TaNiAl2 (No. 225)
functional: r2SCAN meta-GGA
min. optical phonon freq. at Γ (imag. as negative): 126.0 1/cm

HfZrTi2O8 (No. 6), ε_[010] = +3%, uniaxial
functional: MACE-MPA-0 (machine-learned potential)
E_strain: 3.278 meV/atom
σ_uniaxial (tensile > 0): 2.864 GPa